Calculated properties

ZrTiSn2S4Se4, sheet by r2SCAN => mixing energy relative to isostructural TiSnS$_{2}$Se$_{2}$ and ZrSnS$_{2}$Se$_{2}$ sheets 2.963 meV atom⁻¹